We ran r2SCAN+rVV10, harmonic on half-Heusler MgLiSb and found that its maximum phonon energy ħω_max (r²SCAN) is 358 cm^-1, its largest imaginary phonon frequency (r2SCAN, given as negative, 0 if none) is 0 cm^-1, its lowest optical phonon frequency ω_opt(Γ) in r2SCAN (< 0 if imaginary) is 222 cm^-1, its r2SCAN Sb-projected mean phonon frequency ⟨ω⟩ is 106 cm^-1 and its RMS displacement of Sb along one axis at 298 K (r2SCAN+rVV10) is 0.096 Å.